DFT results

Ga5AgSe8 (space group Amm2) | r²SCAN+rVV10 | heat of formation: -0.63 eV/atom
PbMo6S8 (space group R-3) | DFT (r2SCAN) | heat of formation: -0.80 eV/atom
Bi16O25 (space group I-42m) | DFT (r2SCAN) | ρ: 9.10 g/cm3 | formation energy with respect to competing phases: 45 meV/atom | cohesive energy per atom: 3.84 eV/atom
CaLa2CoO6 (space group R-3) | DFT (r2SCAN) | heat of formation: -2.85 eV/atom
ScLiGeO4 (space group Pnma) | DFT (r2SCAN) | G: 63 GPa | E: 157 GPa
fcc Ni | DFT (r2SCAN) | K0: 219 GPa [experimental value: bulk modulus 186 GPa (300 K)]
Ca6ScCrB6O18 (space group R-3) | hybrid DFT (HSE06) | computed band gap: 5.42 eV
Ni2Mg3Si2 (space group Immm), elements: metals | DFT (r2SCAN) | lowest E_f (antisite pair): -0.15 eV
Fe3TmSi2 (space group Pmmn), (102) slab | DFT (r2SCAN) | surface energy σ: 1.95 J/m^2
Sc2SrBa2O6 (space group I4/mmm) | DFT (r2SCAN) | ρ: 5.18 g/cm3 | formation energy with respect to competing phases: -5 meV/atom | cohesive energy per atom: 6.16 eV/atom
NiFe4 (space group R-3m) | r²SCAN+rVV10 (remark: 43% if the elements aren't told apart) | percentage of total facet area from the dominant form in the equilibrium morphology: 22 %
CdHg2Te2S (space group Cmc21), (110) slab | DFT (r2SCAN) | surface energy σ: 0.16 J/m^2
Ti2PbO6 (space group C2/m), neutral oxygen-site vacancy, at the O-rich extreme | r²SCAN+rVV10 | E_form: 1.49 eV
CuErBaS3 (space group Cmcm) | hybrid DFT (HSE06) (remark: 4f levels left out) | computed band gap: 2.05 eV
CsCl-type TlLa (space group Pm-3m), (321) slab | DFT (r2SCAN) | WF: 3.04 eV
AgZn2O(BO3) (space group P21/c) | DFT (r2SCAN) | G: 25 GPa | E: 68 GPa
hcp Lu, nonmagnetic calculation | DFT (r2SCAN) | ρ: 10.02 g/cm3 | cohesive energy per atom: 4.30 eV/atom | total DOS at the Fermi energy: 1.664 per eV per atom [experimental value: Lu (hcp, P63/mmc): density 9.84 g/cm³, cohesive energy 4.4 eV per atom (298 K)]
Sc3YO6 (space group P21/m) | hybrid DFT (HSE06) | n-type Fermi surface complexity factor Nv*K* from HSE06: 1.1 | HSE06 electron effective mass along the lightest direction: 0.63 m_0 | maximum eigenvalue of the electron effective mass tensor at the HSE06 level: 1.59 m_0 | minimum vertical separation between the two lowest conduction bands near the CBM (HSE06): 0.90 eV | assured Fermi surface complexity factor for electrons from HSE06: 1.1 | assured DOS mass md* for electrons from HSE06: 1.00 m_0
RaBePO4F (space group Cc) | r²SCAN+rVV10 | heat of formation: -3.21 eV/atom
Gd3AlO (space group P4/mbm), (001) surface | DFT (r2SCAN) (remark: on the Gd2O side of (001), next to Gd) | DFT-r2SCAN transition-state energy for bond cleavage in H2: -0.05 eV | DFT-r2SCAN energy of side-by-side H2 dissociation products: -1.05 eV
Mo5Ge3 (space group I4/mcm), (110) slab | DFT (r2SCAN) | surface energy σ: 1.72 J/m^2
TiAs2O7 (space group C2/c) | r²SCAN+rVV10 | ρ: 4.13 g/cm3 | formation energy with respect to competing phases: -39 meV/atom | cohesive energy per atom: 5.04 eV/atom
Ti4Zr4CdPb7O24 (space group Fmm2) | r²SCANh | atomic volume: 13.4 Å^3/atom
Zn2PdMg (space group I4/mmm) | DFT (r2SCAN) | heat of formation: -0.44 eV/atom